[DD-PBE0 on HSE06 geometries] tetragonal O₃SrTi, Tc_Ti, charge +2, spin 1/2, about C1 symmetry, nucleus: Sr with 12 O at 2.65 to 2.87 Å, 3.42 Å from the atom with the most spin (remark: some of the distortion may be the host's own): quadrupole coupling eQVzz/h of ⁸⁷Sr = 11.8 MHz, net spin on the atom (in its Voronoi cell) = 0.001 electrons
[r²SCAN] amorphous In-Ga-Zn oxide (In:Ga:Zn = 1:1:2), Ga atom (bonded to 4 O and 1 H; to 5 O without the defect; 2.02 Å from the defect) at an O vacancy with one H 3.1 Å away (charge -1; as H on metal; the missing O was bonded to 1 In, 1 Ga and 2 Zn; the metals nearest to the vacant site are In at 1.7 Å, In at 2.1 Å, Zn at 2.2 Å, Ga at 2.7 Å and Zn at 3.2 Å) (remark: not checked against measurements; a learned potential made the glass; metals trap two of the electrons, and in HSE06 such forms are almost never as stable as charge +1; includes a lasting rearrangement of the glass; without the cell's charged background, about 0.2 eV higher per unit of positive charge; with the core hole its sign may differ): initial-state Ga 1s binding-energy shift (relative to its element's mean in the defect-free film) = -0.04 eV, initial-state Ga 1s binding-energy shift (relative to the same atom without the defect) = 0.33 eV
[PBEsol ΔSCF on r2SCAN+rVV10 geometries] clean (111) surface of aluminum, F atom (bonded to Al of the surface; one of 2 alike) of reacted NF3 (split into N (on Al) and 3 × F (on Al)), θ = 0.91 nm⁻² (remark: its lab check passed, but had no case like this; other products may be lower): core-level F 1s binding energy (from the Fermi level, calibrated to one measured line) = 684.36 eV
[transition-state theory with Eckart tunneling on ωB97M-V//ωB97X-D3(BJ)] gas-phase proton-transfer reaction In(CH₃)₃ + CH₃CH₂OH → In(CH₃CH₂O)(CH₃)₂ + CH₄ (remark: this method missed its lab check on rates): log10 of the rate constant in cm³ molecule⁻¹ s⁻¹ (100 °C, high-pressure limit) = -19.3, log10 of the rate constant in cm³ molecule⁻¹ s⁻¹ (200 °C, high-pressure limit) = -18.5, log10 of the rate constant in cm³ molecule⁻¹ s⁻¹ (300 °C, high-pressure limit) = -17.9, log10 of the rate constant in cm³ molecule⁻¹ s⁻¹ (400 °C, high-pressure limit) = -17.4
[r2SCAN+rVV10] polar orthorhombic Hf₀.₂₅Zr₀.₇₅O₂ (space group 29) with cation-site Sr at 3.12% and compensating O vacancies on 1.56% of the O sublattice, zero external stress, single Zr₂₄Hf₇SrO₆₃ SQS cell, concerted ferroelectric switching via tetragonal geometry (remark: not checked against measurements): switching barrier = 45.2 meV per formula unit, energy of the reversed state relative to the start, with the dopants left in place = 28.4 meV per formula unit, spontaneous polarization (half the charge switched along c) = 48.3 μC/cm²
[r2SCAN+rVV10] one O atom on free-standing graphene with a single C vacancy whose 3 rim atoms are replaced by N, at the penetration transition state (remark: bonds of the sheet break open): distance from the sheet's mid-plane = 0.08 Å, Bader charge of O = -1.22 e, magnetic moment in the PAW sphere of O = 0.04 μB, shortest distance from the guest O to the sheet's C = 1.30 Å, largest displacement of an atom of the sheet = 1.12 Å, deformation energy of the sheet = 5.80 eV
[HSE] polar orthorhombic (Pca21) ZrO₂ with C on 3.12% of the anion sites and compensating vacancies on 3.12% of the O sites, fully relaxed Zr₃₂C₂O₆₀ supercell, single-domain, x_1 along the long axis and x_3 along P, with P referenced to fluorite (remark: not checked against measurements): piezoelectric constant d33 = -0.3 pm/V, piezoelectric constant d31 = -2.0 pm/V, piezoelectric constant d32 = -2.2 pm/V, piezoelectric constant d15 = -1.4 pm/V, piezoelectric constant d24 = 10.9 pm/V, piezoelectric constant d33,f of a clamped film (along c) = -1.52 pm/V
[HSE] cubic BN (F4̄3m), V_B–Si_B pair, lowest-energy configuration for each charge state (remark: not checked against measurements): lowest principal value of the elastic dipole (positive if it expands the crystal) (charge -2, Fermi level at the valence band top) = 17.1 eV, middle principal value of the elastic dipole (positive if it expands the crystal) (charge -2, Fermi level at the valence band top) = 24.3 eV, highest principal value of the elastic dipole (positive if it expands the crystal) (charge -2, Fermi level at the valence band top) = 27.4 eV
[rev-vdW-DF2] an adlayer of P(CH3)3 on Al/Cu-terminated θ-CuAl2(101), 1.41 nm² cell (remark: not checked against measurements): mean adsorption energy per adsorbate (negative if bound) (0.7 per nm²) = -1.11 eV, mean adsorption energy per adsorbate (negative if bound) (1.4 per nm²) = -1.09 eV, mean adsorption energy per adsorbate (negative if bound) (2.1 per nm²) = -1.03 eV, mean adsorption energy per adsorbate (negative if bound) (2.8 per nm²) = -0.93 eV
[HSE06-D3//r2SCAN+rVV10] freestanding MoSe₂ monolayer with adsorbed CF₂, molecular adsorbate, areal density 0.66 nm⁻² (remark: not checked against measurements): adsorption energy (negative if bound) = -0.19 eV
[HSE] alpha-quartz O₂Si, Zr_Si–B_Si pair, charge 0, spin 1/2, about C1 symmetry, nucleus: O with 1 B at 1.49 Å and 1 Si at 1.64 Å, 2.09 Å from the atom with the most spin: principal ¹⁷O hyperfine value (smallest in size) = 29.8 MHz, principal ¹⁷O hyperfine value (middle in size) = 30.2 MHz, principal ¹⁷O hyperfine value (largest in size) = -163 MHz, core-polarization part of the isotropic ¹⁷O hyperfine coupling = 54.0 MHz
[HSE06 on r2SCAN geometries] amorphous indium gallium zinc oxide with an atomic ratio of In:Ga:Zn = 3:1:1, In atom (neighbours O at 2.05, 2.06, 2.11, 2.14 and 2.60 Å; nearest metal Ga at 3.09 Å; 2.29 Å from the defect) at an O vacancy with one H 2.9 Å away (charge 0; as H on metal; the missing O was bonded to 2 In, 1 Ga and 1 Zn; the metals nearest to the vacant site are Ga at 1.6 Å, In at 2.2 Å, In at 2.3 Å, Zn at 2.4 Å and Ga at 3.2 Å) (remark: a learned potential made the glass; the structure isn't a minimum in HSE06; it may ionize in a larger cell; this form is never the stable one in HSE06): net s spin on the atom (in its PAW sphere) = 0.003 electrons, net p spin on the atom (in its PAW sphere) = 0.001 electrons, net d spin on the atom (in its PAW sphere) = 0.003 electrons